compound, case, theory, remark, result
CH3CH(CH3)OH* dissociating to CH3C(CH3)OH* + H* on Rh(111) at 2.5 Me-amd/nm², "1.57 nm² cell, Me-amd: N,N'-dimethylacetamidinate", harmonic transition-state theory on rev-vdW-DF2, "this method missed its lab check on clean surfaces' barriers; may be too fast, as any rise to the separated fragments isn't counted", log₁₀ of the forward rate constant kf (s⁻¹) at 200 °C 2.6; log₁₀ of the forward rate constant kf (s⁻¹) at 300 °C 4.3; log₁₀ of the forward rate constant kf (s⁻¹) at 400 °C 5.6
HCOOH* dissociation to HCOO* + H* on I/Mo(321) with 5.4 I atoms/nm², in-plane cell area 1.11 nm², harmonic transition-state theory on rev-vdW-DF2, "this method missed its lab check on clean surfaces' barriers; the layer rearranges into a higher form than its reference, and a lower one may exist", "log₁₀ of the forward rate constant kf (s⁻¹) at 200 °C 11.3; log₁₀ of the forward rate constant kf (s⁻¹) at 300 °C 11.8; log₁₀ of the forward rate constant kf (s⁻¹) at 400 °C 12.0; lg(k_rev/s⁻¹) at 300 °C, site-normalised, unit coverages 0.1"
Ir(100): NHNH* → 2 NH*, -, harmonic transition-state theory on RPBE//rev-vdW-DF2, -, "log₁₀ of the forward rate constant kf (s⁻¹) at 200 °C 8.4; log₁₀ of the forward rate constant kf (s⁻¹) at 300 °C 9.3; log₁₀ of the forward rate constant kf (s⁻¹) at 400 °C 9.9; lg(k_rev/s⁻¹) at 300 °C, site-normalised, unit coverages 3.8; log10 γ at 300 °C, γ = reaction probability per gas-surface collision 0.0"
reaction Ru(EtCp)(dmpd)* + O* → Ru(EtCp)* + CH3C(CH2)CHC(CH3)CH2O* on Ru(0001) precovered with 7.5 O per nm², "1.59 nm² cell, dmpd: 2,4-dimethylpentadienyl", harmonic transition-state theory on optB88-vdW//rev-vdW-DF2, "the same calculation in rev-vdW-DF2 missed its lab check on clean surfaces' barriers; the barrier may be too low, as DFT didn't follow the whole path; the path may rise further; only an estimate, as no saddle converged; may be too fast, as any rise to the separated fragments isn't counted", log10 of the forward reaction rate per site in s⁻¹ at unit coverages and 200 °C -17.7; log10 of the forward reaction rate per site in s⁻¹ at unit coverages and 300 °C -12.1; log10 of the forward reaction rate per site in s⁻¹ at unit coverages and 400 °C -8.1
formation of Al(N(CH3)2)2Cl* and NiCl* from Al(N(CH3)2)2* and NiCl2* on the Al termination of NiAl(100), -, harmonic transition-state theory on optB88-vdW//rev-vdW-DF2, "the same calculation in rev-vdW-DF2 missed its lab check on barriers; the saddle is only one stage's, and another may be higher; DFT didn't follow the whole path", "log10 of the forward reaction rate per site in s⁻¹ at unit coverages and 200 °C 7.3; log10 of the forward reaction rate per site in s⁻¹ at unit coverages and 300 °C 8.4; log10 of the forward reaction rate per site in s⁻¹ at unit coverages and 400 °C 9.3; lg(k_rev/s⁻¹) at 300 °C, site-normalised, unit coverages 4.9"
the reaction Al(Me-amd)(CH3)* → Al(CH3)* + Me-amd* on Al/Ru-terminated RuAl(110), "Me-amd: N,N'-dimethylacetamidinate", harmonic transition-state theory on RPBE//rev-vdW-DF2, -, "log₁₀ of the forward rate constant kf (s⁻¹) at 200 °C 3.2; log₁₀ of the forward rate constant kf (s⁻¹) at 300 °C 4.5; log₁₀ of the forward rate constant kf (s⁻¹) at 400 °C 5.3; lg(k_rev/s⁻¹) at 300 °C, site-normalised, unit coverages 3.6"